Formula	Symmetry	Case	Functional	Result
Ge3Si3N8	Pm	+1.5% biaxial strain in the (100) plane, other dimensions held	PET-OMat-S (machine-learned potential)	strain energy 7.519 meV per atom; average in-plane stress (tensile positive) 6.713 GPa
RuCu4Al10	R-3m	+2.4% (0001) biaxial strain, out-of-plane dimension fixed	MACE-MPA-0 (machine-learned potential)	strain energy 12.52 meV per atom; average in-plane stress (tensile positive) 4.785 GPa
Ga6AlP3As4	R3m	+1% (0001) biaxial strain	SevenNet-l3i5 (machine-learned potential)	strain energy 1.915 meV per atom; average in-plane stress (tensile positive) 1.349 GPa
NaTa3O8	Pmmn	+2.4% strain applied along the [010] axis	DFT-PBEsol	strain energy 2.641 meV per atom; uniaxial stress (tension positive) 2.622 GPa